Crystal  Space group  Functional  Remark  Result
Ga2 Gd1 In8 Rb1 Te12  #5  r2SCAN+rVV10  the magnetic order is undecided  maximum local moment m_max 7.04 μB; magnetization 0.10 T; E(lowest non-FM order) − E(FM) 0.0 meV per magnetic atom
O2 Sc1 Tl1(0001) surface  #166  r2SCAN+rVV10  -  E_vac − E_VBM 5.2 eV
Ba3BeO4  R-3c  r²SCAN  -  atomic volume 18 Å³ per atom
Ba7 F12 I2  #164  r²SCAN  -  density 4.79 g/cc; energy relative to competing phases 56 meV per atom; E_coh per atom 5.15 eV/atom